Calculated properties

- In-Ga-Zn oxide (amorphous, 3:2:1 metal atomic ratio), O atom (neighbours In at 2.02 Å (which has 4 O), In at 2.09 Å (5 O), In at 2.16 Å (5 O); 2.61 Å from the defect) at an O vacancy (charge 0; the missing O was bonded to 1 In, 1 Ga and 1 Zn; nearest metals Zn at 1.6 Å, Ga at 1.6 Å, In at 2.2 Å, Ga at 3.2 Å and Ga at 3.7 Å): r²SCAN ΔSCF (remark: not checked against measurements; a learned potential made the glass) core-level O 1s binding-energy shift (relative to its element's mean in the defect-free film) -0.14 eV
- Ir(CH₂CHCH₂)₃* on O-precovered Ir(111), 7.4 O nm⁻², A = 1.61 nm²: RPBE//rev-vdW-DF2 (remark: the same calculation in rev-vdW-DF2 missed its lab check on clean surfaces; it binds differently on the clean surface) change in adsorption energy from the clean surface (positive if weaker) 0.10 eV
- C1 W1 [P6̄m2, no. 187], randomly distributed Ta_W substitutional defects, W-site fraction 6%, overall site fraction 2.9/100: DFT (PBEsol) typical distance from Ta to the nearest Ta 5.18 Å, typical distance from Ta to the nearest W 2.83 Å, typical distance from Ta to the nearest C 2.21 Å, typical distance from W to the nearest W 2.83 Å, typical distance from W to the nearest C 2.17 Å, typical distance from C to the nearest C 2.81 Å
- initially bare tetragonal SrTiO3(001), SrO-ended, after adsorbing 2.5 HF per nm², removal of one surface atom as H2O(g), 1.21 nm² cell: RPBE//r²SCAN+rVV10 (remark: not checked against measurements; an upper bound) removal energy (at the easiest site found, with any ligands taken from the surface) 1.18 eV